ZrO2 (Pca2_1, #29), polar orthorhombic, axes b < c < a, shear on the (110) plane along [001], other stress components relaxed
functional: DFT-r2SCAN
Zr-O bond length (most elongated bond of this type) under a shear strain of 7.9%: 2.462 Å